Calculated properties

a-InGaZnO (In:Ga:Zn = 1:1:2), O atom (neighbours Zn at 1.88 Å (which has 3 O), Zn at 2.09 Å (4 O), In at 2.13 Å (5 O), In at 2.26 Å (6 O); 2.23 Å from the defect) at an O vacancy (charge +2; the missing O was bonded to 1 Ga and 2 Zn; nearest metals Zn at 1.9 Å, Zn at 2.1 Å, Ga at 2.6 Å, Ga at 3.1 Å and Zn at 3.2 Å) by LAK on r2SCAN geometries (remark: such values missed their lab check; a learned potential made the glass) -> quadrupole coupling C_Q of ¹⁷O -2.15 MHz, field-gradient asymmetry η 0.58
uncovered (110) face of tungsten, F atom (in F3Si; bonded to Si, and to W of the surface; one of 2 alike) of reacted SiF4 (split into F3Si (on W) and F (on W)), adsorbed at an areal density of 0.88/nm² by RPBE ΔSCF on r2SCAN+rVV10 geometries (remark: not checked against measurements; other products may be lower) -> core-level F 1s binding-energy shift (relative to F bonded to Si in gaseous SiF4, after adding the adsorbate-free surface's work function) -3.95 eV
ZnInGaO4 (R3m, rhombohedral), Mg incorporated on the In sublattice (Mg_In), ordered host, 1×10²⁰ defects per cm³ in charge state +1, excluding free-carrier scattering by r2SCAN + T-matrix and Boltzmann transport (remark: this method missed its lab check on dopants that give free carriers; the defect's scattering is probably a little low; the real, disordered material conducts heat much less well) -> lattice thermal conductivity at 300 K (perpendicular to c) 19.8 W/(m K), lattice thermal conductivity at 300 K (along c) 15.9 W/(m K)
tricarbonyl(1,3-cyclohexadiene)ruthenium adsorbed on amorphous SiO2 with 4.1 Si-CH3 per nm², molecular adsorbate, areal density 0.69 nm⁻² by rev-vdW-DF2//r2SCAN+rVV10 (remark: not checked against measurements; one small patch, and a learned potential made the glass) -> adsorption energy (negative if bound) -0.53 eV
a single Cu adatom on Si0.5Ge0.5(100)-(2×1), with one H on each dimer atom, unreacted with the surface by PBEsol (remark: the same calculation in r2SCAN+rVV10 missed its lab check; an atom lies within the surface) -> binding energy against the free atom (positive if bound) 2.40 eV
gaseous ZnEt2(SMe2), name: (dimethyl sulfide)diethylzinc by binary-encounter-Bethe (BEB) theory on Hartree-Fock orbitals with an ωB97M-V threshold (remark: not checked against measurements) -> total electron-impact ionization cross section at 70 eV 23.8 Å², total electron-impact ionization cross section at 100 eV 23.1 Å², total electron-impact ionization cross section at 200 eV 18.4 Å², total electron-impact ionization cross section at 500 eV 11.0 Å², total electron-impact ionization cross section at 1000 eV 6.75 Å²
He + Mn system (two neutral atoms in free space), lowest-energy electronic state found by scalar-relativistic r2SCAN -> highest occupied orbital energy (0.05 Å apart) -3.50 eV, highest occupied orbital energy (0.07 Å apart) -3.24 eV, highest occupied orbital energy (0.1 Å apart) -3.79 eV, highest occupied orbital energy (0.125 Å apart) -3.97 eV, highest occupied orbital energy (0.15 Å apart) -3.97 eV, highest occupied orbital energy (0.2 Å apart) -3.45 eV
diamond-cubic Ge (Fd-3m, cubic), interstitial C atom (C_i), at the measured lattice, charge +1, C2v symmetry, atom: the defect's C, with 3 Ge as neighbours by r2SCAN -> on-site force constant (stiffest axis, with all other atoms held) 22.5 eV/Å², on-site force constant (middle axis, with all other atoms held) 21.6 eV/Å², on-site force constant (softest axis, with all other atoms held) 2.51 eV/Å²
NiSi (Pnma, orthorhombic), boron trapped by the silicon vacancy by r2SCAN (remark: not checked against measurements) -> log10 of the vacancies per host atom needed to trap half of the B (100 °C) -33.9, log10 of the vacancies per host atom needed to trap half of the B (400 °C) -19.1, log10 of the vacancies per host atom needed to trap half of the B (800 °C) -12.3
hexagonal close-packed Ru, r2SCAN lattice parameters and atomic positions by r2SCAN -> product ρλ of resistivity and mean free path (constant mean free path, along a) 5.15 ×10⁻¹⁶ Ω m², product ρλ of resistivity and mean free path (constant mean free path, along c) 3.79 ×10⁻¹⁶ Ω m², product ρλ of resistivity and mean free path (constant mean free path, from the conductivity's mean over directions) 4.60 ×10⁻¹⁶ Ω m²
elementary step CH2N* → CH2* + N* over the TiN(100) facet terminated by both nitrogen and titanium by rev-vdW-DF2 (remark: not checked against measurements) -> reaction energy (each species adsorbed separately) 1.91 eV
gas-phase dissociative electron attachment e⁻ + AlMe2(iPr) → AlMe(iPr) + CH3⁻ by CCSD(T)//ωB97X-D3(BJ) (remark: not checked against measurements) -> thermochemical threshold energy at 0 K 3.47 eV
rutile SnO2, Hf incorporated on the Sn sublattice (Hf_Sn), isotropic average, with 1e20 neutral defects per cm³ by PBEsol (partly with r2SCAN force constants) + T-matrix and Boltzmann transport (remark: the same calculation in r2SCAN missed its lab check) -> lattice thermal conductivity at 200 K 48.6 W/(m K), lattice thermal conductivity at 400 K 23.4 W/(m K), lattice thermal conductivity at 600 K 15.3 W/(m K)
gaseous ScCl2I, name: dichloroiodoscandium by ωB97X-D3(BJ) -> Sc-Cl distance (center to ligand) 2.263 Å, Sc-I distance 2.611 Å, Cl-Sc-Cl angle 120 degrees, Cl-Sc-I angle 120 degrees
a-LaAlO3, reaction La-O + NH3 → La-NH2 + H-O of one molecule with one La-O bond, at one representative 2.33 Å La–O bond, attacked La coordinated by 7 O, leaving O by 1 Al and 2 La at 98° and 131° to that bond by PBE0-D3(BJ) on r2SCAN+rVV10 geometries (remark: barely checked against measurements; a learned potential made the glass; other bonds change too; probably about 0.2 eV too low, to judge by coupled cluster on molecules; the search is unsure in glasses with a metal) -> transition-state energy (relative to the free gas and the empty glass) 1.66 eV, activation barrier (from the molecule's lowest state beside the bond) 0.24 eV
atomic H adsorbed on GaAs(100)-(2×2), ending in As dimers with one H each, coverage 0.78 per nm², reacted: H2 (with H from the surface, unbound) by ωB97M-V//r2SCAN+rVV10 (remark: not checked against measurements; other products may be lower) -> reactive adsorption energy from the gas (negative if exothermic) -1.51 eV
Zn_Si in NiSi2(111) (Si termination, depth 3.0 Å) by BEEF-vdW on rescaled rev-vdW-DF2 geometries (remark: the same calculation in rev-vdW-DF2 missed its lab check on pure metals) -> substitution energy (Zn taken from solid Zn, Si returned to solid Si) -0.27 eV, segregation energy (from the like site 4.6 Å deep, negative if this site is favored) 0.02 eV
2H-WSe2, Re incorporated on the W sublattice (Re_W), 2H polytype, at the measured lattice, charge +1, atom: Se with 1 Re at 2.51 Å and 2 W at 2.52 Å, 2.5 Å from the defect by r2SCAN ΔSCF (remark: such values missed their lab check, which had only other elements) -> core-level Se 3d binding-energy shift (relative to the perfect crystal) 0.58 eV, initial-state part of the Se 3d shift (relative to the perfect crystal) 0.62 eV, final-state (screening) part of the Se 3d shift (relative to the perfect crystal) -0.04 eV
asymmetric 83° grain boundary (0 1 -3)/(-5 6 7) in D022 Al3Ti by RPBE (remark: not checked against measurements) -> grain boundary energy 1.21 J/m²
a-InGaZnO (In:Ga:Zn = 3:2:1), O atom (bonded to 2 In and 2 Ga; 3.76 Å from the defect) at interstitial H (charge +1; as a hydroxyl; nearest metals In at 2.6 Å, Ga at 2.6 Å, In at 2.8 Å, In at 3.1 Å and In at 3.1 Å) by LAK on r2SCAN geometries (remark: such values missed their lab check; a learned potential made the glass; includes a lasting rearrangement of the glass) -> quadrupole coupling C_Q of ¹⁷O 1.88 MHz
N segregated at the Σ9 (114)[1-10] symmetric tilt grain boundary in fcc Rh, solute coverage of one atom per 1.23 nm² by RPBE (remark: only its sign in r2SCAN was checked against measurements; the fracture surfaces are metastable) -> Rice-Wang change in the work of separation per solute atom (negative if embrittling) (solute at its most stable site on either fracture surface) -1.32 eV
Sc(C2H5)Br2* → Sc(C2H4)Br2* + H* on Al/Sc-terminated Al3Sc(111) by harmonic transition-state theory on optB88-vdW//rev-vdW-DF2 (remark: the same calculation in rev-vdW-DF2 missed its lab check on barriers; the barrier may be too low, as DFT didn't follow the whole path) -> log10 of the forward rate constant in s⁻¹ (200 °C) 5.7, log10 of the forward rate constant in s⁻¹ (300 °C) 7.0, log10 of the forward rate constant in s⁻¹ (400 °C) 7.9, log10 of the backward rate constant in s⁻¹ (300 °C, per site at unit coverages) 7.6
interstitial H near the interface of Si3N4 on the polar faces of Al0.25Ga0.75N, 1.7 Å into the amorphous Si3N4 from interface 1, the metal face, (0001), of Al0.25Ga0.75N against Si3N4, bonded to 1 N at charge +1, bonded to 1 Ga at charge -1 by TASK (remark: one site in one model; a metastable level in HSE06; the H stays a proton, with its electrons on the stack's own atoms; the same calculation in HSE06 missed its lab check) -> transition level above valence band of Al0.25Ga0.75N (0/-1) 2.08 eV
(Sc_Al, V_N) defect pair at the 180° domain wall parallel to (21-30) in hexagonal wurtzite AlN, IDB* wall with one kink per 2.5 unit cells, moving by kink propagation, q = +1, defect sites (0.333, 0.667, 0) and (0.333, 0.667, 0.5) in the non-polar parent cell, wall area per defect 82 Å² by LDA on r2SCAN+rVV10 geometries (remark: not checked against measurements; uncorrected for its images' field, which can attract the wall) -> binding energy to the wall (positive if they attract) 0.256 eV, size of its energy difference between the two domains 0.189 eV
Cu/Cu(111), single adatom at a B-type step with alternating Cu and Zn edge atoms by PBEsol (remark: the same calculation in r2SCAN+rVV10 missed its lab check on barriers; the added element's arrangement is assumed) -> hopping barrier on the upper terrace 0.057 eV, hopping barrier along the step's foot 0.383 eV, barrier for descending the step by a hop, from its upper edge 0.602 eV, Ehrlich-Schwoebel barrier by a hop (descent saddle less terrace saddle) 0.531 eV, barrier for descending the step by exchange, from its upper edge 0.136 eV, Ehrlich-Schwoebel barrier by exchange (descent saddle less terrace saddle) 0.064 eV
gas-phase dissociation Te(SiMe3)Cl → TeCl + SiMe3 by CCSD(T)//ωB97X-D3(BJ) (remark: not checked against measurements) -> bond dissociation energy at 0 K 2.84 eV
(Be, Ta) co-doped rutile TiO2 with 1 Be and 2 Ta on Ti sites in 16 formula units, stress-free Cm structure, most stable atomic arrangement found, ideal rutile cell setting (a ≤ b) by LDA (remark: the same calculation in r2SCAN+rVV10 missed its lab check; the rutile cell is partly reconstructed; the rutile cell can't hold a distortion that may lower it; the cell is polar, so this may be a frozen ferroelectric's response; undoped rutile TiO2 comes out much too soft) -> soft-mode frequency along a 70 cm-1, soft-mode frequency along b 78 cm-1, soft-mode frequency along c 80 cm-1, soft-mode share of the ionic permittivity along a 0.16, soft-mode share of the ionic permittivity along b 0.12, soft-mode share of the ionic permittivity along c 0.31
CCC(ads) → C2(ads) + C(ads) on mixed-terminated (Al/Ir) IrAl(110) by harmonic transition-state theory on r2SCAN+rVV10//rev-vdW-DF2 (remark: the same calculation in rev-vdW-DF2 missed its lab check on barriers) -> log10 of the forward rate constant in s⁻¹ (200 °C) -0.2, log10 of the forward rate constant in s⁻¹ (300 °C) 2.1, log10 of the forward rate constant in s⁻¹ (400 °C) 3.7, log10 of the backward rate constant in s⁻¹ (300 °C, per site at unit coverages) -0.5
Hf2Cd (I4/mmm, tetragonal), r2SCAN lattice parameters and atomic positions by r2SCAN + Boltzmann transport with a constant mean free path (remark: not checked against measurements) -> transverse orbital magnetoresistance Δρ/ρ (averaged over three axes, with field times mean free path at 100 T nm) 1.5 %, transverse orbital magnetoresistance Δρ/ρ (averaged over three axes, with field times mean free path at 1000 T nm) 57 %, longitudinal orbital magnetoresistance Δρ/ρ (averaged over three axes, with field times mean free path at 100 T nm) 0.78 %, longitudinal orbital magnetoresistance Δρ/ρ (averaged over three axes, with field times mean free path at 1000 T nm) 15 %
isolated slab with 6 metal-atom layers built from bulk P42/nmc HfO2 in the (001) orientation, top and bottom surfaces each with 1 O swapped for as many NH per 25 Å², Miller indices of the 3.6 × 3.6 × 5.2 Å cell by PBEsol on r2SCAN+rVV10 geometries (remark: not checked against measurements; it may have no barrier to the lower form; sensitive to the arrangement of H; only metastable) -> magnitude of the difference between its faces' vacuum levels 0.00 eV
elementary step CHNH2* → CNH2* + H* on the Si-terminated (011) surface of MnP-type RhSi (axes b < a < c) by harmonic transition-state theory on rev-vdW-DF2 (remark: this method missed its lab check on barriers) -> log10 of the forward rate constant in s⁻¹ (200 °C) -1.3, log10 of the forward rate constant in s⁻¹ (300 °C) 1.2, log10 of the forward rate constant in s⁻¹ (400 °C) 2.9, log10 of the backward rate constant in s⁻¹ (300 °C, per site at unit coverages) 5.6
Ru(0001) (clean) vs. a-SiO2 (4.1 OH nm⁻²), initial uptake of MoCl5 after the inhibitor butylphosphonic acid (100 Pa; a full layer wherever it stays), precursor supplied at 10 Pa by transition-state theory on optB88-vdW//r2SCAN+rVV10 (no better than guessing on published processes) (remark: r2SCAN+rVV10 missed its lab check on sticking probabilities; first steps on ideal surfaces, not a film's selectivity; one patch of a glass that a learned potential made; the limits are for a further step that takes 1 s or no time; the slab has a lower form; this approach missed its lab check on selectivity; uptake on SiO2 is rough) -> lower limit of log10 of the uptake rate on Ru(0001) over that on SiO2 (250 °C) -29.0, upper limit of log10 of the uptake rate on Ru(0001) over that on SiO2 (250 °C) 2.4